Computed values

Within r2SCAN+rVV10, amorphous Ge44Te56 (remark: a learned potential made the glass; this method failed its lab check; its conductivities tend to be low) is found to have a Allen-Feldman thermal conductivity at 300 K of 0.155 W/(m K) and a thermal diffusivity at 300 K of 0.121 mm²/s.
silicon-carbon-nitrogen-hydrogen glass (46 at.% Si, 25 at.% C, 19 at.% N and 10 at.% H, 2.580 g/cm3) was studied in r2SCAN+rVV10 (remark: a learned potential made the glass), where its mean Born charge (C) equals -2.52 e, its mean Born charge (H) equals -0.53 e, its mean Born charge (N) equals -2.82 e and its mean Born charge (Si) equals 2.66 e.
Within r2SCAN+rVV10, Al0.73Zr0.1Si0.09Li0.08O1.51 glass (remark: a learned potential made the glass) is found to have a mean Born charge (Al) of 2.78 e, a mean Born charge (Li) of 1.08 e, a mean Born charge (O) of -1.89 e, a mean Born charge (Si) of 3.26 e and a mean Born charge (Zr) of 4.50 e.
Se0.63Ge0.23In0.09Sb0.05 glass was studied in r2SCAN+rVV10 (remark: a learned potential made the glass), where its density equals 4.674 g/cm³, its Young's modulus equals 21.157 GPa, its mean coordination equals 2.833, its mean bond length equals 2.493 Å and its formation energy equals -0.277 eV/atom.
Fe0.56Nb0.2B0.13Ga0.11 glass was studied in r²SCAN (remark: a learned potential made the glass; this method failed its lab check), where its vibrational thermal conductivity at 300 K equals 0.74 W/(m K).
S0.66Sb0.26Ge0.08 glass was studied in r²SCAN (remark: a learned potential made the glass), where its static dielectric constant equals 13.531.
Within r²SCAN, amorphous W51Y20P17Al12 (remark: a learned potential made the glass; the alloy has partly unmixed) is found to have a harmonic heat capacity (500 K) of 0.202 J/(g K) and a harmonic heat capacity (600 K) of 0.204 J/(g K).
Within HSE, a Ru dopant on a Hf site in O-La-Hf glass (18.2 at.% La and 18.2 at.% Hf, balance O) (mean of the individual site values) (remark: this method missed its lab check; a learned potential made the glass) is found to have a vertical level above valence band (charge -2 to -1) of 2.30 eV and a vertical level below conduction band (charge -2 to -1) of 3.03 eV.
As0.49Ge0.21Te0.2S0.1 glass was studied in r2SCAN+rVV10 (remark: a learned potential made the glass; its conductivities tend to be high), where its Cahill-Pohl minimum thermal conductivity at 300 K equals 0.34 W/(m K), its Cahill-Pohl minimum thermal conductivity at high temperature equals 0.35 W/(m K), its longitudinal speed of sound equals 2.73 km/s and its transverse speed of sound equals 1.50 km/s.
Within r²SCAN, amorphous Fe83P10C7 (remark: a learned potential made the glass; some cells are partly ordered; this method failed its lab check) is found to have a vibrational thermal conductivity at 300 K of 0.89 W/(m K).
Within r2SCAN with HSE06's shift, Te0.79Ga0.21 glass (remark: a learned potential made the glass) is found to have a refractive index at 1550 nm of 4.154.
Si0.69Ca0.25Zr0.06O1.75 glass was studied in r2SCAN+rVV10 (remark: a learned potential made the glass), where its density equals 2.717 g/cm³, its Young's modulus equals 67.860 GPa, its mean coordination of the cations equals 4.622, its mean bond length equals 1.912 Å and its formation energy equals -3.113 eV/atom.
Within r2SCAN+rVV10, zirconium strontium aluminum lanthanum oxynitride glass (Zr0.45Sr0.33Al0.17La0.05O0.813N0.498) (remark: a learned potential made the glass) is found to have an electronic dielectric constant of 4.58 and a static dielectric constant of 18.2.
Within r2SCAN+rVV10, Al0.48Ge0.4Zr0.12O1.76 glass (remark: a learned potential made the glass) is found to have a Cahill-Pohl minimum thermal conductivity at 300 K of 1.2 W/(m K), a Cahill-Pohl minimum thermal conductivity at high temperature of 1.4 W/(m K), a longitudinal speed of sound of 6.13 km/s and a transverse speed of sound of 3.43 km/s.
Si0.75P0.11Mg0.08K0.06O1.89 glass was studied in r2SCAN+rVV10 (remark: a learned potential made the glass), where its Cahill-Pohl minimum thermal conductivity at 300 K equals 0.97 W/(m K), its Cahill-Pohl minimum thermal conductivity at high temperature equals 1.1 W/(m K), its longitudinal speed of sound equals 5.49 km/s and its transverse speed of sound equals 3.24 km/s.
Al0.63Y0.37Ox glass was studied in r2SCAN+rVV10 (remark: a learned potential made the glass), where its harmonic heat capacity (100 K) equals 0.208 J/(g K), its harmonic heat capacity (150 K) equals 0.336 J/(g K), its harmonic heat capacity (200 K) equals 0.443 J/(g K), its harmonic heat capacity (250 K) equals 0.527 J/(g K), its harmonic heat capacity (300 K) equals 0.591 J/(g K) and its harmonic heat capacity (400 K) equals 0.676 J/(g K).
ZnSnOx glass (Zn:Sn = 61:39) was studied in r2SCAN with HSE06's shift (remark: a learned potential made the glass), where its refractive index at 633 nm equals 2.073.
amorphous Hf35Y34Zr31 oxynitride with 34% N was studied in r2SCAN with HSE06's shift (remark: a learned potential made the glass), where its theoretical Tauc gap equals 3.428 eV and its refractive index at 633 nm equals 2.330.
Within r2SCAN+rVV10, Te0.48Se0.24Sb0.15Ge0.13 glass (remark: a learned potential made the glass; its conductivities tend to be high) is found to have a Cahill-Pohl minimum thermal conductivity at 300 K of 0.24 W/(m K), a Cahill-Pohl minimum thermal conductivity at high temperature of 0.24 W/(m K), a longitudinal speed of sound of 2.18 km/s and a transverse speed of sound of 1.17 km/s.
Hf0.87Lu0.13O1.94 glass was studied in r2SCAN+rVV10 (remark: a learned potential made the glass), where its Cahill-Pohl minimum thermal conductivity at 300 K equals 0.89 W/(m K), its Cahill-Pohl minimum thermal conductivity at high temperature equals 0.98 W/(m K), its longitudinal speed of sound equals 4.68 km/s and its transverse speed of sound equals 2.41 km/s.
Within a learned potential, silicon aluminum yttrium oxynitride glass (Si0.49Al0.33Y0.18O1.544N0.134) is found to have a density of 3.080 g/cm³, a number density of 76.101 atoms/nm³ and a mean coordination of the cations of 4.547.
Cu0.66Ni0.19P0.15 glass was studied in r²SCAN (remark: a learned potential made the glass), where its harmonic heat capacity (100 K) equals 0.260 J/(g K), its harmonic heat capacity (150 K) equals 0.332 J/(g K), its harmonic heat capacity (200 K) equals 0.369 J/(g K), its harmonic heat capacity (250 K) equals 0.389 J/(g K), its harmonic heat capacity (300 K) equals 0.401 J/(g K) and its harmonic heat capacity (400 K) equals 0.414 J/(g K).
amorphous Si54H46 at 1.951 g/cm³ was studied in r2SCAN+rVV10 (remark: a learned potential made the glass), where its harmonic heat capacity (100 K) equals 0.340 J/(g K), its harmonic heat capacity (150 K) equals 0.525 J/(g K), its harmonic heat capacity (200 K) equals 0.692 J/(g K), its harmonic heat capacity (250 K) equals 0.828 J/(g K), its harmonic heat capacity (300 K) equals 0.934 J/(g K) and its harmonic heat capacity (400 K) equals 1.08 J/(g K).
Within r2SCAN with HSE06's shift, Se0.56As0.29Ge0.15 glass (remark: a learned potential made the glass; this method failed a lab check: Tauc gap, between like materials) is found to have a theoretical Tauc gap of 1.612 eV.
Within r2SCAN+rVV10, hafnium lanthanum oxynitride glass (Hf0.74La0.26O0.916N0.636) (remark: a learned potential made the glass) is found to have an electronic dielectric constant of 5.50 and a static dielectric constant of 24.8.
zirconium hafnium aluminum silicon oxynitride glass (Zr0.36Hf0.23Al0.22Si0.19O1.005N0.59) was studied in r2SCAN+rVV10 (remark: a learned potential made the glass), where its density equals 5.615 g/cm³, its Young's modulus equals 146.125 GPa, its mean coordination of the cations equals 5.203, its mean bond length equals 2.025 Å and its formation energy equals -2.664 eV/atom.
Within r2SCAN+rVV10, B0.67Si0.33O1.67 glass (remark: a learned potential made the glass) is found to have a harmonic heat capacity (100 K) of 0.323 J/(g K), a harmonic heat capacity (150 K) of 0.470 J/(g K), a harmonic heat capacity (200 K) of 0.602 J/(g K), a harmonic heat capacity (250 K) of 0.719 J/(g K), a harmonic heat capacity (300 K) of 0.823 J/(g K) and a harmonic heat capacity (400 K) of 0.993 J/(g K).
Interstitial C in amorphous LaAlO3 (mean over sites) was studied in HSE (remark: this method failed its lab check; a learned potential made the glass), where its effective correlation energy U (charge +3) equals -1.49 eV, its effective correlation energy U (charge +2) equals 1.75 eV, its effective correlation energy U (charge +1) equals 0.08 eV, its effective correlation energy U (charge 0) equals -0.18 eV, its effective correlation energy U (charge -1) equals 0.56 eV and its effective correlation energy U (charge -2) equals -0.03 eV.
aluminum hafnium silicon oxynitride glass (Al0.56Hf0.33Si0.11O0.688N0.688) was studied in r2SCAN+rVV10 (remark: a learned potential made the glass; this method failed its lab check; its conductivities tend to be low), where its Allen-Feldman thermal conductivity (100 K) equals 0.345 W/(m K), its Allen-Feldman thermal conductivity (150 K) equals 0.521 W/(m K), its Allen-Feldman thermal conductivity (200 K) equals 0.664 W/(m K), its Allen-Feldman thermal conductivity (250 K) equals 0.773 W/(m K), its Allen-Feldman thermal conductivity (400 K) equals 0.963 W/(m K) and its Allen-Feldman thermal conductivity (500 K) equals 1.03 W/(m K).
In0.62Al0.16Ga0.15Sn0.07O1.54 glass was studied in r2SCAN+rVV10 (remark: a learned potential made the glass), where its electronic dielectric constant equals 4.08 and its static dielectric constant equals 14.4.
Within r2SCAN+rVV10, aluminum magnesium oxynitride glass (Al0.94Mg0.06O0.588N0.588) (remark: a learned potential made the glass) is found to have a harmonic heat capacity (500 K) of 1.01 J/(g K) and a harmonic heat capacity (600 K) of 1.07 J/(g K).
Zr0.81Ta0.19O2.1 glass was studied in r2SCAN+rVV10 (remark: a learned potential made the glass), where its harmonic heat capacity (500 K) equals 0.486 J/(g K) and its harmonic heat capacity (600 K) equals 0.502 J/(g K).